DFT-PBEsol run on GaBPSb (space group I212121) finished: elastic Debye temperature θD = 427.9 K
DFT-PBEsol run on FeGa (space group Pm-3m) finished: formation energy from the elements = -0.14 eV/atom
DFT-PBEsol run on V6PtAl (space group Pm-3) finished: min. optical phonon freq. at Γ (imag. as negative) = 147.8 1/cm
MN12-SX run on GaBP2 (space group P-4m2), -0.5% uniaxial strain along [001] finished: computed smallest direct gap = 1.459 eV
DFT-HSE06 run on MgMnCu4Si2S8 (space group Pm) finished: average bond length from Mg to its 4 closest atoms = 2.463 angstrom, average bond length from Mn to its 4 closest atoms = 2.453 angstrom
DFT-PBEsol run on La4Zn3Ga (space group R-3m) finished: DOS within ~0.2 eV of EF = 1.013 states/eV per atom, G_VRH = 27.08 GPa, Young's modulus (Voigt–Reuss–Hill average) = 69.59 GPa, elastic stiffness coefficient c11 = 98.50 GPa, elastic stiffness coefficient c12 = 35.60 GPa, elastic stiffness coefficient c13 = 27.90 GPa
PBEsol0 run on BeCu2GeSe4 (space group I-4) finished: computed electronic band gap = 2.27 eV
DFT-HSE06 run on 2H-YCuO2 (space group P63/mmc), -0.8% biaxial strain in the (10-10) plane finished: computed smallest direct gap = 4.072 eV